First-principles data

SCAN+rVV10 gives the (010) face of calcium zirconium oxide Ca2ZrO4 in Pbam, #55 (19.6 Å thick film) an EA of 1.26 eV.

hybrid DFT (HSE06) predicts that Cd substituting for Al (next to 6 Al, 2 Mo, 2 Rh and 2 W) in WMoRhAl5 in P4/mmm (1 in 20) has an energy of substitution of 1.69 eV.